Ga₂TaSbO₈ [#65], neutral vacant O site (next to 2 Ga and 1 Ta), 24 atoms/cell; HSE06; computed largest gap near EF 2.815 eV; computed electronic gap between occupied and empty levels 0.000 eV